Calculated properties

Task: estimate the r2SCAN meta-GGA result for H substituting for O in IrO2 (Pa-3) (3.12% H).
Answer: density of states N(E) averaged over approximately EF ± 0.4 eV 0.583 states/eV per atom

Q: What does r2SCAN meta-GGA give for hexagonal ScPtGa (P-6m2, no. 187)?
A: The density of states N(E) averaged over approximately EF ± 0.4 eV is 0.541 states/eV per atom.